First-principles data

DFT (r2SCAN) run on ZrNi4Ge2 (space group P42/mnm) finished: real dielectric function ε1(633 nm) = -5.3, ε″(633 nm) = 16
DFT (r2SCAN) run on Ni2Ge (space group P63/mmc) finished: real dielectric function ε1(633 nm) = -1.1, ε″(633 nm) = 14
r2SCAN+rVV10 run on HgGaBr (space group P3m1) finished: real dielectric function ε1(633 nm) = 16, ε″(633 nm) = 4.4
DFT (r2SCAN) run on Ca2Rh2Sn (space group P4/mbm) finished: real dielectric function ε1(633 nm) = 4.0, ε″(633 nm) = 15
DFT (r2SCAN) run on SrCoPdAl5 (space group Imm2) finished: real dielectric function ε1(633 nm) = 0.03, ε″(633 nm) = 16
DFT (r2SCAN) run on Ba3Pt7Cu2 (space group R-3m) finished: real dielectric function ε1(633 nm) = -2.3, ε″(633 nm) = 28
DFT (r2SCAN) run on Mg5Ag5Zn2 (space group R-3m) finished: real dielectric function ε1(633 nm) = -11, ε″(633 nm) = 10
DFT (r2SCAN) run on Sc6Pd5In (space group Immm) finished: real dielectric function ε1(633 nm) = -3.3, ε″(633 nm) = 6.8
DFT (r2SCAN) run on PtAu8 (space group I4/mmm) finished: real dielectric function ε1(633 nm) = -9.6, ε″(633 nm) = 11
DFT (r2SCAN) run on Ca3Pt7Ga2 (space group R-3m) finished: real dielectric function ε1(633 nm) = -5.6, ε″(633 nm) = 21
DFT (r2SCAN) run on CeFe2Ge2 (space group I4/mmm) finished: real dielectric function ε1(633 nm) = 0.03, ε″(633 nm) = 18
DFT (r2SCAN) run on Sc2PdO (space group C2/m) finished: real dielectric function ε1(633 nm) = -1.9, ε″(633 nm) = 9.8
DFT (r2SCAN) run on SrHf2S4 (space group Cmcm) finished: real dielectric function ε1(633 nm) = 5.0, ε″(633 nm) = 4.1
DFT (r2SCAN) run on ScRhAs (space group Pnma) finished: real dielectric function ε1(633 nm) = 6.9, ε″(633 nm) = 17
DFT (r2SCAN) run on Y2PdAu8 (space group Immm) finished: real dielectric function ε1(633 nm) = -0.20, ε″(633 nm) = 17
DFT (r2SCAN) run on Tb2Ni2Zn (space group Immm) finished: real dielectric function ε1(633 nm) = 0.04, ε″(633 nm) = 21
DFT (r2SCAN) run on FrEuF3 (space group Pm-3m) finished: real dielectric function ε1(633 nm) = 3.4, ε″(633 nm) = 0.64
DFT (r2SCAN) run on MgPdPt4As (space group P4/mmm) finished: real dielectric function ε1(633 nm) = 3.5, ε″(633 nm) = 33
DFT (r2SCAN) run on SrRuO3 (space group P63/mmc) finished: real dielectric function ε1(633 nm) = 0.99, ε″(633 nm) = 2.3
DFT (r2SCAN) run on AgTi3Se6 (space group R-3) finished: real dielectric function ε1(633 nm) = 4.1, ε″(633 nm) = 8.6
DFT (r2SCAN) run on CaMg5Pd2 (space group Immm) finished: real dielectric function ε1(633 nm) = -15, ε″(633 nm) = 7.3
DFT (r2SCAN) run on Mg2FeRh4Sn (space group P4/mmm) finished: real dielectric function ε1(633 nm) = 3.7, ε″(633 nm) = 23
DFT (r2SCAN) run on ZrRu2Si2 (space group I4/mmm) finished: real dielectric function ε1(633 nm) = 4.9, ε″(633 nm) = 13
DFT (r2SCAN) run on Y4Ni2Ga5 (space group P2/m) finished: real dielectric function ε1(633 nm) = -6.2, ε″(633 nm) = 15